Simulation summary

When an H atom (neighbours Zn at 1.64 Å (which has 3 O), In at 1.98 Å (5 O); nearest O at 2.70 and 2.76 Å) at an O vacancy holding one H (charge 0; as H on metal; the missing O was bonded to 3 In and 1 Zn; nearest metals Zn at 1.8 Å, In at 2.2 Å, In at 2.4 Å, In at 2.6 Å and Zn at 3.0 Å) in InGaZnO$_{4}$ (amorphous) is calculated with DFT (r2SCAN) (remark: not checked against measurements; a learned potential made the glass; it may ionize in a larger cell; this form is never the stable one in HSE06), the isotropic ¹H HFCC is 7.4 MHz, the principal value of A(¹H) with the smallest magnitude is 6.6 MHz, the A$_{mid}$(¹H) (hyperfine principal value of intermediate magnitude) is 6.8 MHz and the A$_{max}$(¹H) (hyperfine principal value of largest magnitude) is 8.8 MHz. We ran HSE06 on r2SCAN geometries on an H atom (neighbours Zn at 1.80 Å (which has 3 O), In at 1.87 Å (5 O), In at 2.38 Å (4 O); nearest O at 2.63 and 2.75 Å) at an O vacancy holding one H (charge 0; as H on metal; the missing O was bonded to 3 In and 1 Zn; nearest metals Zn at 1.9 Å, In at 2.0 Å, In at 2.3 Å, In at 2.6 Å and Zn at 3.7 Å) in amorphous In-Ga-Zn oxide (In:Ga:Zn = 1:1:2) (remark: not checked against measurements; a learned potential made the glass; it may ionize in a larger cell; this form is never the stable one in HSE06) and found that its isotropic ¹H HFCC is 57 MHz, its principal value of A(¹H) with the smallest magnitude is 48.8 MHz, its A$_{mid}$(¹H) (hyperfine principal value of intermediate magnitude) is 49.8 MHz and its A$_{max}$(¹H) (hyperfine principal value of largest magnitude) is 72.4 MHz. We ran HSE06 on r2SCAN geometries on an H atom (neighbours Zn at 1.67 Å (which has 3 O), Zn at 1.69 Å (3 O); nearest O at 2.79 and 2.87 Å) at an O vacancy holding one H (charge 0; as H on metal; the missing O was bonded to 1 Ga and 2 Zn; nearest metals Ga at 1.8 Å, Zn at 1.9 Å, Zn at 1.9 Å, Zn at 3.2 Å and Zn at 3.3 Å) in gallium zinc oxide (amorphous, 1 Ga per 5 Zn) (remark: not checked against measurements; a learned potential made the glass; it may ionize in a larger cell; this form is never the stable one in HSE06) and found that its isotropic ¹H HFCC is 126 MHz, its principal value of A(¹H) with the smallest magnitude is 122 MHz, its A$_{mid}$(¹H) (hyperfine principal value of intermediate magnitude) is 123 MHz and its A$_{max}$(¹H) (hyperfine principal value of largest magnitude) is 134 MHz. We ran LAK on r2SCAN geometries on an H atom (no metal; nearest O at 2.75 and 2.83 Å; H at 0.746 Å) at an O vacancy with two H 2.3 and 2.4 Å away (charge +1; as H2; the missing O was bonded to 3 Ga; the metals nearest to the vacant site are Ga at 1.7 Å, Ga at 2.6 Å, Ga at 2.8 Å, Ga at 2.9 Å and Ga at 3.4 Å) in gallium zinc oxide (amorphous, 5 Ga per 1 Zn) (remark: not checked against measurements; a learned potential made the glass; this form is never the stable one in HSE06) and found that its isotropic ¹H HFCC is 4.2 MHz, its principal value of A(¹H) with the smallest magnitude is 1.2 MHz, its A$_{mid}$(¹H) (hyperfine principal value of intermediate magnitude) is 2.7 MHz and its A$_{max}$(¹H) (hyperfine principal value of largest magnitude) is 8.6 MHz. We ran DFT (r2SCAN) on an H atom (neighbours Zn at 1.64 Å (which has 3 O), Zn at 1.73 Å (4 O); nearest O at 2.68 and 2.73 Å) at an O vacancy with one H 2.2 Å away (charge 0; as H on metal; the missing O was bonded to 4 Zn; the metals nearest to the vacant site are Zn at 1.5 Å, Zn at 2.3 Å, Zn at 2.9 Å, Zn at 3.1 Å and Zn at 3.2 Å) in amorphous indium gallium zinc oxide with an atomic ratio of In:Ga:Zn = 1:1:4 (remark: not checked against measurements; a learned potential made the glass; it may ionize in a larger cell; this form is never the stable one in HSE06) and found that its isotropic ¹H HFCC is 21.8 MHz, its principal value of A(¹H) with the smallest magnitude is 20.2 MHz, its A$_{mid}$(¹H) (hyperfine principal value of intermediate magnitude) is 20.6 MHz and its A$_{max}$(¹H) (hyperfine principal value of largest magnitude) is 24.6 MHz.